According to DFT-LDA, a two-dimensional crystal of CrS2SiTe (remark: not the ground state; doubtful: it includes the strain energy of another functional's geometry) has an energy of mixing from CrSiTe3 and CrSiS3 as such sheets of 21.55 meV/atom.